| crystal | space group | case | method | remark | ω_max(Γ) [cm-1] |
|---|---|---|---|---|---|
| orthorhombic AlGaTe₃ | Cmc2₁ | - | HSE06+D3(BJ) | without LO-TO splitting | 304 |
| Nb7Au | P4/mmm | at 16 GPa | GFN1-xTB (tight binding) | doubtful: it relaxed to a cell whose proportions differ from the given one's by over 8%; without LO-TO splitting | 287 |